DFT results

1. Co2PtSi6 (P-3m1), (10-10) surface plane, 9.9-Å-thick slab: GGA-PBEsol E_surf 1.86 J/m2
2. Hf3SSe5 (Cm), 2D slab, 1-layer slab: rev-vdW-DF2 (remark: doubtful: it includes the strain energy of another functional's geometry) E_form -1.39 eV atom⁻¹
3. LaNi2Ge2 (I4/mmm), neutral Ni vacancy, 25-atom supercell, referenced to the pure elements: r²SCAN (remark: doubtful: it includes the strain energy of another functional's geometry) energy of formation 0.91 eV
4. ordered Mg0.5Zn0.5Ge2O5 (Amm2): HSE06+D3(BJ)-ATM calculated largest eigenvalue gap in the neighborhood of the Fermi level 3.841 eV, calculated gap between the highest occupied and lowest unoccupied levels 3.841 eV
5. MgZnO2 (P4/mmm), (110) surface, 4.3 Å film: GGA-PBE E_surf 0.71 J/m2
6. 4H-SiC (P63mc), substitutional N on the C site (site 2 of 2), substitution level 1/16: LDA calculated largest eigenvalue gap in the neighborhood of the Fermi level 1.453 eV, calculated gap between the highest occupied and lowest unoccupied levels 0.000 eV [experiment: undoped SiC (4H, P63mc): band gap 3.3 eV]
7. ordered In0.5Ga0.25Al0.25N (I-4), substitutional Ti on the In site (site 2 of 2), substitution level 1/8: GGA-PBEsol cell parameter a 4.720 Å, lattice parameter c 9.250 Å, average distance from the dopant site to its 4 nearest neighbors 1.968 Å, lattice volume change on a per-atom basis -0.820 %
8. Sc3Y2N5 (I4/mmm), (110) surface plane, 7.1-Å-thick slab: GGA-PBE mean nearest-neighbour distance 2.239 Å, film thickness measured between the outermost atomic centers 4.843 Å, separation of the closest pair of atoms 2.152 Å